Computed values

PET-OMat-S (machine-learned potential) predicts that Au3Se2 in P-421m, no. 113 has a frequency of the lowest Γ-point optical mode (negative values denote imaginary frequencies) of -30.67 cm-1.
DFT (PBE) gives Li2HOI in Pnma, no. 62 (remark: doubtful) a directionally averaged hole effective mass (harmonic mean) of 2.235 m0.
DFT (PBEsol) predicts that Nb4CP3 in Pmmm, no. 47 (at 10 GPa) has a density of states within about 0.2 eV of the Fermi energy of 0.536 states/eV per atom.
DFT (PBE) predicts that RhCo3 in Cmmm, no. 65 (+3% shear strain between [001] and [010]) has a density of states within about 0.2 eV of the Fermi energy of 1.312 states/eV per atom, a spin polarization P close to the Fermi level of -50.47 %, a largest atomic spin magnetic moment of 1.798 μB, an energy relative to the unstrained structure of 4.718 meV atom⁻¹ and a σ_shear of 4.280 GPa.